Calculated properties

Crystal	Symmetry	Case	Functional	Remark	Result
4H-CSi	P63mc, #186	nitrogen in an interstitial position complexed with hydrogen in an interstitial position (N(i)–H(i))	HSE06	shallow levels aren't counted	highest stable charge 1 e; lowest stable charge 0 e
reidite (O4SiZr)	I41/a, #88	-	r2SCAN with HSE06 band edges	only lower bounds	p type limit above valence band 1.24 eV; n type limit below conduction band 0.40 eV
Fe2ILa2 (10-13) surface	P63/mmc, #194	top layer I, then LaFe	r2SCAN+rVV10	-	outer atoms move out from slab middle (I) 0.05 Å
BaMo0.5Nb0.5O3	Pm-3m	random alloy	r2SCAN+U	-	energy of formation -3.00 eV per atom
NaY(PO4)F	C2/m	Na on Y's site	r2SCAN with HSE06 band edges	further charges may be stable	zero phonon line (electron capture at charge -1) 5.08 eV; relaxation energy (electron capture at charge -1) 1.70 eV; mean phonon energy (electron capture at charge -1) 73 meV; lower bound on the Huang Rhys factor (electron capture at charge -1) 23.5; classical barrier to nonradiative capture (electron capture at charge -1) 1.68 eV; emission peak if radiative (electron capture at charge -1) 3.38 eV
O9Pb3Ti2Zr	Cm, #8	antisite zirconium on the titanium sublattice (Zr(Ti)), 2a site, fractional coordinates 0.31, 0, 0.82, growth limit where the defect forms most readily	r2SCAN with HSE06 band edges	-	formation energy with Fermi level at valence band top (charge +2) 0.69 eV; formation energy with Fermi level at valence band top (charge 0) 0.17 eV
Mg2P2Zn	P3m1, #156	cobalt at the magnesium position (Co(Mg)), on the 1a site, fractional coordinates 0, 0, 0	r2SCAN with HSE06 band edges	further charges may be stable	transition level above valence band (+2/0) 0.11 eV; transition level below conduction band (+2/0) 1.54 eV; transition level above valence band (0/-1) 1.12 eV; transition level below conduction band (0/-1) 0.53 eV
La10Si8O3	P6/mmm	O migration by the vacancy mechanism, path: the easiest that leads in all three directions	r2SCAN on a learned potential's paths	-	migration barrier in all three directions 2.61 eV